| crystal | space group | system | theory | remark | mean distance to the nearest neighbour [Å] | distance between the film's outermost nuclei [Å] | shortest distance between two atoms [Å] |
|---|---|---|---|---|---|---|---|
| O'3-NaNiO2 (100) surface | - | d_slab = 5.0 Å | DFT-r2SCAN | - | 1.923 | 4.857 | 1.814 |
| Fe-Al compound Fe4Al3 | #139 | (001) slab, d_slab = 9.8 Å | DFT-r2SCAN | - | 2.506 | 7.914 | 2.498 |
| V-Co-Ni compound VCo2Ni | #166 | (0001) slab, d_slab = 12.0 Å | DFT-PBEsol | doubtful | 2.392 | 9.961 | 2.354 |
| La2FeSnO6 | R-3 | (11-20) surface, 5.8 Å film | DFT-r2SCAN | not the ground state | 2.046 | 4.803 | 1.898 |
| Pb2Sn2SSe3 (110) surface | #99 | d_slab = 9.0 Å | DFT-PBEsol | - | 2.795 | 5.944 | 2.597 |
| Rb2CaZn2S4 | C2/m | (010) surface, 5.9 Å film | DFT-HSE06 | - | 2.517 | 4.220 | 2.127 |
| tantalum antimonide (Ta5Sb4) | #87 | (001) slab, d_slab = 3.5 Å | DFT-r2SCAN | - | 2.681 | 3.004 | 2.626 |
| Ca-La-Au compound Ca2LaAu2 | #127 | (100) slab, d_slab = 11.8 Å | DFT-r2SCAN | - | 2.974 | 10.44 | 2.816 |